crystal  symmetry  system  method  result  experiment
Z-phase CrNbN  -  sheared by +1.5% between the [100] and [001] axes  PBEsol  electronic DOS in a window of about ±0.2 eV centered on the Fermi energy 0.375 states/eV per atom; elastic strain energy 0.984 meV/atom; σ$_{shear}$ 1.909 GPa  -
PbGeTe$_4$  I422  -  r2SCAN+SOC  electronic DOS in a window of about ±0.2 eV centered on the Fermi energy 0.141 states/eV per atom  -
Zr$_2$BS MAX phase  -  -  LDA  electronic DOS in a window of about ±0.2 eV centered on the Fermi energy 0.455 states/eV per atom  -
FeReB$_2$  Amm2  -  PBEsol+SOC  electronic DOS in a window of about ±0.2 eV centered on the Fermi energy 0.639 states/eV per atom; largest atomic spin magnetic moment 1.498 Bohr magnetons; max. abs. orbital moment on a single atom 0.040 Bohr magnetons  -
Pd$_2$Ca  Imma  -  LDA  electronic DOS in a window of about ±0.2 eV centered on the Fermi energy 0.567 states/eV per atom  -
Mo$_3$Ti$_3$Ge$_2$Si  P$\bar{6}$2m  under uniaxial strain of -2% in the [0001] direction  r2SCAN  electronic DOS in a window of about ±0.2 eV centered on the Fermi energy 0.705 states/eV per atom; elastic strain energy 4.260 meV/atom; uniaxial normal stress (compression negative) -4.585 GPa  -
Cu$_2$NiSc$_3$  Cmmm  -  v2-sregTM  electronic DOS in a window of about ±0.2 eV centered on the Fermi energy 0.686 states/eV per atom  -
fcc Au  -  under uniaxial strain of +3% in the [001] direction  WC  electronic DOS in a window of about ±0.2 eV centered on the Fermi energy 0.289 states/eV per atom; average electron speed at the Fermi level 13.26 10⁵ m/s; ħω_p (directional average) 8.851 eV; in-plane Drude plasma frequency 8.850 eV; intraband plasma energy for polarisation parallel to the c axis 8.852 eV; orientation-averaged ρλ product 8.430 10⁻¹⁶ Ω m²  unstrained Au (Fm-3m): plasma energy = 8.6 eV (Drude fit to optical data), plasma energy = 9 eV (Drude, interband term separate)
Cu$_3$S  Cmcm  -  vdW-DF-cx  electronic DOS in a window of about ±0.2 eV centered on the Fermi energy 0.338 states/eV per atom  -
Zn$_6$InZr$_2$  P6/mmm  -  SG4  electronic DOS in a window of about ±0.2 eV centered on the Fermi energy 0.520 states/eV per atom  -
HfSiCSn  R3m  -  r2SCAN  electronic DOS in a window of about ±0.2 eV centered on the Fermi energy 0.610 states/eV per atom; average electron speed at the Fermi level 2.611 10⁵ m/s  -
Al$_3$Cu$_3$NbTa  P4mm  (001)-plane biaxial strain: +3%, cell clamped out of plane  HSEsol  electronic DOS in a window of about ±0.2 eV centered on the Fermi energy 0.360 states/eV per atom; elastic strain energy 25.86 meV/atom; avg. in-plane stress (+ = tension) 8.870 GPa  -
TiSe$_2$  P6$_3$mc  (0001)-plane biaxial strain: +1.6%, cell clamped out of plane  rVV10  electronic DOS in a window of about ±0.2 eV centered on the Fermi energy 0.363 states/eV per atom; elastic strain energy 4.785 meV/atom; avg. in-plane stress (+ = tension) 2.058 GPa  -
Ag$_5$Cu$_2$  C2/m  -  HSEsol+SOC  electronic DOS in a window of about ±0.2 eV centered on the Fermi energy 0.218 states/eV per atom  -
RuPt  P-6m2  -  r2SCAN  electronic DOS in a window of about ±0.2 eV centered on the Fermi energy 1.323 states/eV per atom; average electron speed at the Fermi level 3.730 10⁵ m/s; ħω_p (directional average) 6.754 eV; in-plane Drude plasma frequency 6.862 eV; intraband plasma energy for polarisation parallel to the c axis 6.532 eV; orientation-averaged ρλ product 5.314 10⁻¹⁶ Ω m²  -
InTa$_3$  P4/mmm  -  r2SCAN  electronic DOS in a window of about ±0.2 eV centered on the Fermi energy 0.528 states/eV per atom; average electron speed at the Fermi level 4.020 10⁵ m/s; ħω_p (directional average) 3.915 eV; intraband plasma energy for polarisation parallel to the c axis 3.110 eV; orientation-averaged ρλ product 16.53 10⁻¹⁶ Ω m²; in-plane ρ$_0$ × λ (⊥ c) 14.07 10⁻¹⁶ Ω m²  -
AlFeMn$_2$  P4/mmm  -  AM05  electronic DOS in a window of about ±0.2 eV centered on the Fermi energy 0.837 states/eV per atom; average electron speed at the Fermi level 2.472 10⁵ m/s; spin polarization near E$_F$ 5.75 %; largest atomic spin magnetic moment 1.803 Bohr magnetons  -
TaZrVN3  P-6  -  BEEF-vdW  electronic DOS in a window of about ±0.2 eV centered on the Fermi energy 0.389 states/eV per atom  -
Co$_2$Si  Fm$\bar{3}$m  +2% equibiaxial strain in (001)  OFR2  electronic DOS in a window of about ±0.2 eV centered on the Fermi energy 1.378 states/eV per atom; average electron speed at the Fermi level 3.062 10⁵ m/s; spin polarization near E$_F$ -36.19 %; largest atomic spin magnetic moment 0.236 Bohr magnetons; elastic strain energy 8.192 meV/atom; avg. in-plane stress (+ = tension) 5.956 GPa  -
MoP  P-6m2  +0.75% shear strain between [11-20] and [1-100]  PBEsol  electronic DOS in a window of about ±0.2 eV centered on the Fermi energy 0.388 states/eV per atom; average electron speed at the Fermi level 6.249 10⁵ m/s; ħω_p (directional average) 5.550 eV; orientation-averaged ρλ product 11.00 10⁻¹⁶ Ω m²; elastic strain energy 0.292 meV/atom; σ$_{shear}$ 0.871 GPa  -
AlGa$_4$NSb$_4$  R3m  -  TPSS  electronic DOS in a window of about ±0.2 eV centered on the Fermi energy 0.135 states/eV per atom  -
TiNbN  P31m  in the NbVN lattice  TM  electronic DOS in a window of about ±0.2 eV centered on the Fermi energy 0.428 states/eV per atom  -
WRuIr2  I-4m2  on the lattice of WRuNi2  LDA  electronic DOS in a window of about ±0.2 eV centered on the Fermi energy 0.627 states/eV per atom; average electron speed at the Fermi level 5.752 10⁵ m/s  -
GaMo$_2$C MAX phase  -  under uniaxial strain of +2% in the [1$\bar{1}$00] direction  LDA  electronic DOS in a window of about ±0.2 eV centered on the Fermi energy 0.587 states/eV per atom  -